1. interstitial O near the interface of amorphous Al2O3 on amorphous SiO2, 4.7 Å into the amorphous Al2O3 from interface 1, bonded to 2 Al + 1 O at charge +1, bonded to 3 Al at charge -2: HSE06 hybrid DFT (remark: one site in one model; a metastable level; includes a wider rearrangement of the stack; the defect moves or rebonds away from this site; not converged with the cell's size; its depth differs with its charge; this method missed its lab check) (-1/-2) charge transition level above the VBM of amorphous Al2O3 1.42 eV, conduction band minimum of amorphous Al2O3 minus the (-1/-2) charge transition level 4.01 eV, (-1/-2) charge transition level above the VBM of amorphous SiO2 1.94 eV, conduction band minimum of amorphous SiO2 minus the (-1/-2) charge transition level 5.53 eV